DFT results

Within transition-state theory on ωB97M-V//r²SCAN+rVV10, tetrakis(dimethylamido)zirconium adsorbed on a full inhibitor layer of (dimethylamino)trimethylsilane (bound by SiMe3(NMe2) + H* → SiC3H9* + C2H7N; 2.8 per nm²), less one molecule per cell, on amorphous SiO2 with 4.1×10¹⁴ OH/cm² (1.45 nm² cell, gas at 10 Pa) (remark: not checked against measurements; one patch of a glass that a learned potential made; the slab has a lower form; with estimated vibrations) is found to have a log₁₀ of the equilibrium fractional surface coverage of the undissociated molecule at 250 °C, reactions excluded of -7.8.